Simulation summary

formula; space group; system; functional; result
Ta-Ru-Pd compound TaRuPd4; No. 216; -; PBEsol+SOC; "average DOS within approximately ±0.2 eV of the Fermi level 0.908 states/eV per atom; largest on-site spin moment 0.735 μ_B; max. abs. orbital moment on a single atom 0.033 μ_B"
TiNi2Si6 (titanium nickel silicide); No. 164; -3% biaxial strain in the (0001) plane; TASK; average DOS within approximately ±0.2 eV of the Fermi level 0.291 states/eV per atom
Si; No. 139; -; PBEsol; average DOS within approximately ±0.2 eV of the Fermi level 0.406 states/eV per atom
PtNi7; P-6m2; -; LDA; "average DOS within approximately ±0.2 eV of the Fermi level 1.861 states/eV per atom; spin polarization near E_F -76.81 %; VRH shear modulus G 88.31 GPa; VRH Young's modulus 237.7 GPa; second-order elastic constant C11 402.6 GPa; second-order elastic constant C12 195.9 GPa"
La4As2SbBi; P2/m; -; TM; average DOS within approximately ±0.2 eV of the Fermi level 0.135 states/eV per atom
Cu-Au-Sn compound CuAuSn; No. 139; +3.6% uniaxial strain along [100]; r²SCAN+SOC; average DOS within approximately ±0.2 eV of the Fermi level 0.299 states/eV per atom
Ga-Sn compound Ga3Sn2; No. 166; -; PBEsol; average DOS within approximately ±0.2 eV of the Fermi level 0.435 states/eV per atom
ZrNb2SiC4; No. 156; -; r²SCAN+SOC; average DOS within approximately ±0.2 eV of the Fermi level 0.186 states/eV per atom
Al2Ga2SSe5; P-3m1; -; LDA; average DOS within approximately ±0.2 eV of the Fermi level 0.167 states/eV per atom
YSc2InN; P4/mmm; -; r²SCAN; average DOS within approximately ±0.2 eV of the Fermi level 0.474 states/eV per atom
Sc-Hf-Au compound ScHfAu4; No. 12; +4.5% shear strain between [001] and [010]; BLYP; average DOS within approximately ±0.2 eV of the Fermi level 0.261 states/eV per atom
CaTiN2; I41/amd; -; LDA; average DOS within approximately ±0.2 eV of the Fermi level 0.054 states/eV per atom
CoCu; P-3m1; at 10 GPa; rSCAN; "average DOS within approximately ±0.2 eV of the Fermi level 0.545 states/eV per atom; spin polarization near E_F -54.34 %; largest on-site spin moment 1.908 μ_B"
Sn2ZrS4Te2; No. 164; -1.5% uniaxial strain along [11-20]; HSE06; average DOS within approximately ±0.2 eV of the Fermi level 0.183 states/eV per atom
FeSi2 (iron silicide); No. 191; -; TM; "average DOS within approximately ±0.2 eV of the Fermi level 0.474 states/eV per atom; ⟨v_F⟩ 5.551 10⁵ m/s; spin polarization near E_F -21.41 %; largest on-site spin moment 2.381 μ_B; relative energy vs. the Cmce polymorph 639.6 meV atom⁻¹"
Nb8Rh; Fmmm; -; PBEsol; "average DOS within approximately ±0.2 eV of the Fermi level 0.855 states/eV per atom; VRH shear modulus G 64.02 GPa; VRH Young's modulus 173.4 GPa; VRH Poisson's ratio 0.354; aggregate compressional wave velocity V_P 5.551 km/s; S-wave velocity of the polycrystalline material 2.639 km/s"